DFT results

According to HISS, an O vacancy close to the SiO$_2$/Si$_{0.25}$Ge$_{0.75}$(001) interface, with unstrained Si$_{0.25}$Ge$_{0.75}$ (at a depth of 1.6 Å in amorphous SiO$_2$ from interface 2, 2-fold coordinated by Si) (remark: one site in one model; one charge is only metastable; the same calculation in HSE06 missed its lab check) has a transition level above valence band of Si0.25Ge0.75 (+2/+1) of -0.03 eV, a transition level above valence band of Si0.25Ge0.75 (+2/0) of -1.23 eV and a transition level above valence band of Si0.25Ge0.75 (+1/0) of -2.43 eV.